Calculated properties

* rutile titanium dioxide [P4_2/mnm, #136], Ti-site Mn (Mn_Ti), charge +1, spin 2, about C1 symmetry, nucleus: O with 1 Mn at 1.86 Å and 2 Ti at 1.95 to 1.96 Å, 1.86 Å from the atom with the most spin: DD-PBE0 on HSE06 geometries (remark: a lower, rearranged state exists) isotropic ¹⁷O hyperfine coupling a 2.47 MHz, axial ¹⁷O hyperfine coupling b (A∥ = a + 2b) 1.91 MHz, quadrupole coupling eQVzz/h of ¹⁷O -4.11 MHz, net spin on the atom (in its Voronoi cell) 0.015 electrons
* c-indium oxide, Zn-Sn pair (Zn_In–Sn_In), charge +1, spin 1/2, on the In site with 6 O at a mean 2.19 Å and the In site with 6 O at a mean 2.19 Å, about C1 symmetry, nucleus: O with 3 In at 2.17 to 2.27 Å, with the most spin: PBEsol on HSE06 geometries (remark: a lower, rearranged state exists) isotropic ¹⁷O hyperfine coupling a -24.9 MHz, axial ¹⁷O hyperfine coupling b (A∥ = a + 2b) -81.2 MHz, quadrupole coupling eQVzz/h of ¹⁷O -7.03 MHz, net spin on the atom (in its Voronoi cell) 0.551 electrons
* α-alumina, Al-site Ru (Ru_Al), charge +1, spin 1, about C1 symmetry, nucleus: O with 3 Al at 1.87 to 2.01 Å and 1 Ru at 1.93 Å, 1.93 Å from the atom with the most spin: DD-PBE0 on HSE06 geometries isotropic ¹⁷O hyperfine coupling a -3.50 MHz, axial ¹⁷O hyperfine coupling b (A∥ = a + 2b) -5.09 MHz, quadrupole coupling eQVzz/h of ¹⁷O -3.57 MHz, net spin on the atom (in its Voronoi cell) 0.092 electrons
* monoclinic gallium oxide, Fe-Al pair (Fe_Ga–Al_Ga), charge +1, spin 2, on the Ga site with 6 O at a mean 2.00 Å and the Ga site with 6 O at a mean 2.00 Å, about C1 symmetry, nucleus: O with 1 Fe at 1.89 Å and 3 Ga at 1.91 to 2.18 Å, 1.89 Å from the atom with the most spin: r²SCAN on HSE06 geometries (remark: the ground state is unsure; in a test radical the isotropic part was over 25% off the all-electron value) isotropic ¹⁷O hyperfine coupling a -4.16 MHz, axial ¹⁷O hyperfine coupling b (A∥ = a + 2b) 2.65 MHz
* A-lanthanum oxide, O vacancy defect (v_O), charge -2, spin 1, on the O site with 4 La at a mean 2.39 Å, about C3v symmetry, nucleus: O with 4 La at 2.35 to 2.48 Å, 8.49 Å from the atom with the most spin: PBEsol on HSE06 geometries isotropic ¹⁷O hyperfine coupling a 2.05 MHz, axial ¹⁷O hyperfine coupling b (A∥ = a + 2b) 0.12 MHz, quadrupole coupling eQVzz/h of ¹⁷O -0.61 MHz, net spin on the atom (in its Voronoi cell) -0.001 electrons
* monoclinic HfO2 [P21/c], C on O's site next to Sc on Hf's site, charge +1, spin 1, on the O site with 3 Hf at a mean 2.08 Å, about C1 symmetry, nucleus: O with 4 Hf at 2.16 to 2.29 Å, 2.65 Å from the atom with the most spin: PBEsol on HSE06 geometries (remark: the ground state is unsure) isotropic ¹⁷O hyperfine coupling a -4.67 MHz, axial ¹⁷O hyperfine coupling b (A∥ = a + 2b) -2.17 MHz, quadrupole coupling eQVzz/h of ¹⁷O -0.79 MHz, net spin on the atom (in its Voronoi cell) 0.033 electrons
* cubic yttrium oxide [Ia-3, #206], Y-site Co (Co_Y), charge -2, spin 1, on the Y site with 6 O at a mean 2.28 Å, about C1 symmetry, nucleus: O with 3 Y at 2.16 to 2.23 Å, 2.86 Å from the atom with the most spin: PBEsol on HSE06 geometries isotropic ¹⁷O hyperfine coupling a -4.76 MHz, axial ¹⁷O hyperfine coupling b (A∥ = a + 2b) -2.14 MHz, quadrupole coupling eQVzz/h of ¹⁷O -0.72 MHz, net spin on the atom (in its Voronoi cell) 0.023 electrons
* InGaZnO4 [P2/m], N on O's site next to N on O's site, Ga and Zn ordered in rows, charge +1, spin 1/2, on the O site with 2 Ga and 2 Zn at a mean 1.99 Å and the O site with 2 Ga and 2 Zn at a mean 1.99 Å, about C2h symmetry, nucleus: O with 2 Ga at 1.87 to 1.93 Å and 2 Zn at 1.98 to 2.25 Å, 2.83 Å from the atom with the most spin, mean of 4 alike: HSE06 hybrid DFT isotropic ¹⁷O hyperfine coupling a 2.33 MHz, axial ¹⁷O hyperfine coupling b (A∥ = a + 2b) -1.68 MHz, quadrupole coupling eQVzz/h of ¹⁷O -4.20 MHz, field-gradient asymmetry η 0.87, net spin on the atom (in its Voronoi cell) 0.007 electrons, net p spin on the atom (in its PAW sphere) 0.006 electrons
* baddeleyite (zirconia), O-site S (S_O), charge +3, spin 1/2, on the O site with 3 Zr at a mean 2.09 Å, about C1 symmetry, nucleus: O with 1 S at 1.64 Å and 3 Zr at 2.25 to 2.38 Å, 1.64 Å from the atom with the most spin: DD-PBE0 on HSE06 geometries (remark: this charge is never the stable one) isotropic ¹⁷O hyperfine coupling a -12.5 MHz, axial ¹⁷O hyperfine coupling b (A∥ = a + 2b) -19.4 MHz, quadrupole coupling eQVzz/h of ¹⁷O -8.00 MHz, net spin on the atom (in its Voronoi cell) 0.104 electrons
* MgO [Fm-3m], Ni on Mg's site, charge +1, spin 1/2, about D4h symmetry, nucleus: O with 5 Mg at 2.09 to 2.11 Å and 1 Ni at 2.13 Å, 2.13 Å from the atom with the most spin, mean of 2 alike: PBEsol on HSE06 geometries isotropic ¹⁷O hyperfine coupling a -45.6 MHz, axial ¹⁷O hyperfine coupling b (A∥ = a + 2b) -19.2 MHz, quadrupole coupling eQVzz/h of ¹⁷O -2.60 MHz, net spin on the atom (in its Voronoi cell) 0.116 electrons
* sinoite (disilicon dinitride oxide), Si-site Co (Co_Si), charge -1, spin 2, about C1 symmetry, nucleus: O with 1 Si at 1.59 Å and 1 Co at 1.79 Å, 1.79 Å from the atom with the most spin: r²SCAN on HSE06 geometries (remark: in a test radical the isotropic part was over 25% off the all-electron value) isotropic ¹⁷O hyperfine coupling a -22.5 MHz, axial ¹⁷O hyperfine coupling b (A∥ = a + 2b) -3.00 MHz
* ordered Hf0.5Zr0.5O2 [Pc, #7], Ta-La pair (Ta_Hf–La_Zr), polar orthorhombic phase, Hf and Zr in alternate (001) planes, charge -1, spin 1/2, about C1 symmetry, nucleus: O with 1 Ta at 2.05 Å, 1 Zr at 2.15 Å and 1 Hf at 2.17 Å, 2.05 Å from the atom with the most spin: r²SCAN on HSE06 geometries (remark: in a test radical the isotropic part was over 25% off the all-electron value) isotropic ¹⁷O hyperfine coupling a -0.32 MHz, axial ¹⁷O hyperfine coupling b (A∥ = a + 2b) -3.17 MHz
* α-quartz silica, Ga-As pair (Ga_Si–As_Si), charge -1, spin 1/2, about C1 symmetry, nucleus: O with 2 Si at 1.60 to 1.61 Å, 4.21 Å from the atom with the most spin: HSE06 hybrid DFT (remark: this charge is never the stable one) isotropic ¹⁷O hyperfine coupling a -6.30 MHz, axial ¹⁷O hyperfine coupling b (A∥ = a + 2b) -1.95 MHz, quadrupole coupling eQVzz/h of ¹⁷O -4.88 MHz, field-gradient asymmetry η 0.40, net spin on the atom (in its Voronoi cell) 0.011 electrons, net s spin on the atom (in its PAW sphere) 0.001 electrons
* α-quartz GeO2 [P3121], F on O's site next to interstitial H, charge +1, spin 1/2, about C1 symmetry, nucleus: O with 2 Ge at 1.76 Å, 1.76 Å from the atom with the most spin: PBEsol on HSE06 geometries (remark: this charge is never the stable one) isotropic ¹⁷O hyperfine coupling a -53.5 MHz, axial ¹⁷O hyperfine coupling b (A∥ = a + 2b) -18.7 MHz, quadrupole coupling eQVzz/h of ¹⁷O -6.36 MHz, net spin on the atom (in its Voronoi cell) 0.113 electrons
* rutile tin dioxide, Sb-Al pair (Sb_Sn–Al_Sn), charge +1, spin 1/2, about C1 symmetry, nucleus: O with 1 Al at 2.12 Å and 2 Sn at 2.22 Å, with the most spin: PBEsol on HSE06 geometries isotropic ¹⁷O hyperfine coupling a -18.1 MHz, axial ¹⁷O hyperfine coupling b (A∥ = a + 2b) -68.8 MHz, quadrupole coupling eQVzz/h of ¹⁷O -3.41 MHz, net spin on the atom (in its Voronoi cell) 0.482 electrons
* hafnon (hafnium silicate), Hf-site Fe (Fe_Hf), charge 0, spin 3, about C1 symmetry, nucleus: O with 1 Si at 1.62 Å, 1 Hf at 2.10 Å and 1 Fe at 2.12 Å, 2.12 Å from the atom with the most spin, mean of 2 alike: DD-PBE0 on HSE06 geometries (remark: the ground state is unsure) isotropic ¹⁷O hyperfine coupling a -8.15 MHz, axial ¹⁷O hyperfine coupling b (A∥ = a + 2b) -2.96 MHz, quadrupole coupling eQVzz/h of ¹⁷O 2.93 MHz, net spin on the atom (in its Voronoi cell) 0.096 electrons